Calculated properties

Compound, Symmetry, Functional, Formation energy [eV atom⁻¹]
K3NpZr2Te6, No. 2, r2SCAN+rVV10, -1.24
Rb2LiAlAs2, No. 72, r2SCAN+rVV10, -0.78
RbNa2Au3As2, No. 166, r2SCAN+rVV10, -0.48
BaSrCaWO6, No. 8, r²SCAN, -3.05
C12H11NO2, P-1, r2SCAN+rVV10, -0.13
LaPdPt2Al2, P-3m1, r²SCAN, -1.16
Li4TiTcO6, C2, r²SCAN, -2.43
ScRu2Ge, No. 123, r²SCAN, -0.57
Ba3RuN3, P63/m, r²SCAN, -0.68
Ti3MoSn2, No. 65, r²SCAN, -0.31
BaBe2MnCl8, R-3, r2SCAN+U, -1.94
FePd2Cu, No. 139, r²SCAN, -0.17
LaPtH5, No. 15, r²SCAN, -0.56
CaMg30NiO32, No. 123, r2SCAN+U, -2.98
MgRhZn4, No. 51, r²SCAN, -0.23
LaRh2P2, No. 139, r²SCAN, -1.23
Cs2Pr2ZrSe6, C2/m, r2SCAN+rVV10, -1.89
C12H11Cl2HgNOS, P-1, r2SCAN+rVV10, -0.10
La5Co2Sb, No. 140, r²SCAN, -0.37
PdCuAl2, No. 123, r²SCAN, -0.57
Ba2CuAg3Sb4, No. 115, r2SCAN+rVV10, -0.55
CrMnCoGe, No. 216, r²SCAN, -0.04
In3Ga2F9, R-3c, r²SCAN, -2.40
NaNpN2, No. 12, r²SCAN, -1.16